Simulation summary

compound	space group	system	functional	remark	result
BN	F-43m	Si on B's site next to Si on B's site, charge +1, spin 1/2, about C2v symmetry, nucleus: N with 3 B at 1.55 to 1.57 Å and 1 Si at 1.70 Å, 1.7 Å from the atom with the most spin, mean of 4 alike	hybrid DFT (HSE06)	-	¹⁴N isotropic hyperfine coupling constant 17.2 MHz; ¹⁴N anisotropic hyperfine constant b (A∥ = a + 2b) 1.77 MHz; e²Qq/h (¹⁴N) -0.68 MHz; EFG asymmetry (Vxx − Vyy)/Vzz 0.13; site spin magnetisation (Voronoi-cell integration) 0.039 electrons; Ns↑ − Ns↓ in the atom's PAW sphere 0.005 electrons
GaN (gallium mononitride)	-	Li_Ga–Si_Ga pair, charge 0, spin 1/2, about Cs symmetry, nucleus: N with 4 Ga at 1.95 to 1.96 Å, 2.99 Å from the atom with the most spin, mean of 2 alike	PBEsol on HSE06 geometries	-	¹⁴N isotropic hyperfine coupling constant 2.96 MHz; ¹⁴N anisotropic hyperfine constant b (A∥ = a + 2b) 2.71 MHz; e²Qq/h (¹⁴N) 0.26 MHz; site spin magnetisation (Voronoi-cell integration) 0.051 electrons
wurtzite AlN	P63mc	Ca on Al's site next to Zn on Al's site, charge -1, spin 1/2, about Cs symmetry, nucleus: N with 2 Al at 1.85 to 1.86 Å, 1 Zn at 2.03 Å and 1 Ca at 2.19 Å, with the most spin	PBEsol on HSE06 geometries	-	¹⁴N isotropic hyperfine coupling constant 16.4 MHz; ¹⁴N anisotropic hyperfine constant b (A∥ = a + 2b) 25.7 MHz; e²Qq/h (¹⁴N) 3.55 MHz; site spin magnetisation (Voronoi-cell integration) 0.547 electrons
beta-trisilicon tetranitride	-	Ge_Si–P_Si pair, charge 0, spin 1/2, about C1 symmetry, nucleus: N with 2 Si at 1.66 to 1.69 Å and 1 Ge at 1.88 Å, 1.88 Å from the atom with the most spin	DD-PBE0 on HSE06 geometries	this charge is never the stable one	¹⁴N isotropic hyperfine coupling constant 77.7 MHz; ¹⁴N anisotropic hyperfine constant b (A∥ = a + 2b) 6.53 MHz; e²Qq/h (¹⁴N) -2.06 MHz; site spin magnetisation (Voronoi-cell integration) 0.148 electrons